Computed values

* Bi$_{4}$AgF$_{13}$ (I$\bar{4}$): r²SCAN phonon free energy at 50 K 39 meV per atom, phonon free energy at 100 K 35 meV per atom, phonon free energy at 200 K 18 meV per atom, phonon free energy at 298 K -9 meV per atom, phonon free energy at 600 K -133 meV per atom, phonon free energy at 1000 K -356 meV per atom
* Be2GeSiN4 (I-4): r²SCAN phonon free energy at 50 K 110 meV per atom, phonon free energy at 100 K 109 meV per atom, phonon free energy at 200 K 107 meV per atom, phonon free energy at 298 K 100 meV per atom, phonon free energy at 600 K 53 meV per atom, phonon free energy at 1000 K -58 meV per atom
* AgScC$_{2}$O$_{6}$ (C2/c): r²SCAN phonon free energy at 50 K 100 meV per atom, phonon free energy at 100 K 98 meV per atom, phonon free energy at 200 K 87 meV per atom, phonon free energy at 298 K 70 meV per atom, phonon free energy at 600 K -12 meV per atom, phonon free energy at 1000 K -171 meV per atom
* UCoTlS$_{3}$ (Cmcm): r²SCAN phonon free energy at 50 K 28 meV per atom, phonon free energy at 100 K 22 meV per atom, phonon free energy at 200 K -2 meV per atom, phonon free energy at 298 K -37 meV per atom, phonon free energy at 600 K -187 meV per atom, phonon free energy at 1000 K -445 meV per atom
* orthorhombic erbium manganite: r²SCAN+U phonon free energy at 50 K 63 meV per atom, phonon free energy at 100 K 61 meV per atom, phonon free energy at 200 K 52 meV per atom, phonon free energy at 298 K 35 meV per atom, phonon free energy at 600 K -53 meV per atom, phonon free energy at 1000 K -226 meV per atom
* AlInMgSe$_{4}$ (I$\bar{4}$): r²SCAN+rVV10 phonon free energy at 50 K 33 meV per atom, phonon free energy at 100 K 28 meV per atom, phonon free energy at 200 K 7 meV per atom, phonon free energy at 298 K -24 meV per atom, phonon free energy at 600 K -162 meV per atom, phonon free energy at 1000 K -404 meV per atom
* antiferroelectric sodium cyanide (Pmmn): r²SCAN phonon free energy at 50 K 72 meV per atom, phonon free energy at 100 K 69 meV per atom, phonon free energy at 200 K 53 meV per atom, phonon free energy at 298 K 27 meV per atom, phonon free energy at 600 K -91 meV per atom, phonon free energy at 1000 K -301 meV per atom
* CaSr$_{2}$TeO$_{6}$ (R$\bar{3}$): r²SCAN phonon free energy at 50 K 60 meV per atom, phonon free energy at 100 K 58 meV per atom, phonon free energy at 200 K 45 meV per atom, phonon free energy at 298 K 25 meV per atom, phonon free energy at 600 K -73 meV per atom, phonon free energy at 1000 K -260 meV per atom
* HgPdP2O7 (C2/c): r²SCAN phonon free energy at 50 K 87 meV per atom, phonon free energy at 100 K 84 meV per atom, phonon free energy at 200 K 73 meV per atom, phonon free energy at 298 K 55 meV per atom, phonon free energy at 600 K -30 meV per atom, phonon free energy at 1000 K -196 meV per atom
* YCuSe2 (P3m1): r²SCAN phonon free energy at 50 K 25 meV per atom, phonon free energy at 100 K 20 meV per atom, phonon free energy at 200 K -3 meV per atom, phonon free energy at 298 K -37 meV per atom, phonon free energy at 600 K -185 meV per atom, phonon free energy at 1000 K -442 meV per atom
* cesium tetrachloropalladate(II) (Cs$_{2}$PdCl$_{4}$) (P4/mmm): r²SCAN+rVV10 phonon free energy at 50 K 23 meV per atom, phonon free energy at 100 K 16 meV per atom, phonon free energy at 200 K -12 meV per atom, phonon free energy at 298 K -51 meV per atom, phonon free energy at 600 K -215 meV per atom, phonon free energy at 1000 K -491 meV per atom
* ordered TiGe$_{0.5}$Si$_{0.5}$ (P2$_{1}$/m): r²SCAN phonon free energy at 50 K 47 meV per atom, phonon free energy at 100 K 46 meV per atom, phonon free energy at 200 K 35 meV per atom, phonon free energy at 298 K 15 meV per atom, phonon free energy at 600 K -87 meV per atom, phonon free energy at 1000 K -279 meV per atom
* Cr$_{2}$AgYO$_{8}$ (I$\bar{4}$): r²SCAN phonon free energy at 50 K 71 meV per atom, phonon free energy at 100 K 69 meV per atom, phonon free energy at 200 K 58 meV per atom, phonon free energy at 298 K 40 meV per atom, phonon free energy at 600 K -50 meV per atom, phonon free energy at 1000 K -225 meV per atom
* CoAgF$_{5}$ (C2/c): r²SCAN+U phonon free energy at 50 K 48 meV per atom, phonon free energy at 100 K 45 meV per atom, phonon free energy at 200 K 31 meV per atom, phonon free energy at 298 K 8 meV per atom, phonon free energy at 600 K -103 meV per atom, phonon free energy at 1000 K -307 meV per atom
* Ti2Pd3 (Cmcm): r²SCAN phonon free energy at 50 K 28 meV per atom, phonon free energy at 100 K 24 meV per atom, phonon free energy at 200 K 3 meV per atom, phonon free energy at 298 K -28 meV per atom, phonon free energy at 600 K -168 meV per atom, phonon free energy at 1000 K -414 meV per atom
* As$_{2}$TeSe$_{2}$ (C2/m): r²SCAN+rVV10 phonon free energy at 50 K 22 meV per atom, phonon free energy at 100 K 16 meV per atom, phonon free energy at 200 K -10 meV per atom, phonon free energy at 298 K -48 meV per atom, phonon free energy at 600 K -206 meV per atom, phonon free energy at 1000 K -477 meV per atom